Simulation summary

- Ce2 Ho3 O16 Pa3 (space group P4̄m2): hybrid DFT (HSE06) (remark: 4f levels left out) calculated bandgap 3.63 eV